Computed values

With transition-state theory on ωB97M-V//r2SCAN+rVV10, we obtain for the reaction O-H* + SiMe3(NMe2) → O-SiMe3* + HNMe2 (SiMe3(NMe2) = (dimethylamino)trimethylsilane) on amorphous HfO2 with 6.7 OH/nm² (1.19 nm² cell, gas at 10 Pa) (remark: not checked against measurements; one patch of a glass that a learned potential made; other bonds change too) an Ea,des of the gaseous product at 250 °C (Arrhenius) of 0.60 eV and a log10 of the desorption rate constant of the gaseous product in s⁻¹ at 250 °C of 10.9.